DFT results

According to r2SCAN meta-GGA, zinc on the hafnium site near the interface of a-HfO2 on a-InGaZn4O7 (within a-HfO2, 5.9 Å beyond interface 1, first shell of 6 O) (remark: one site in one model; shallow levels aren't counted; includes a wider rearrangement of the stack) has a preferred charge state for a Fermi level at the valence band top of amorphous InGaZn4O7 of 0.00 e and a stable charge q with the Fermi energy at the amorphous InGaZn4O7 conduction-band edge of -2 e.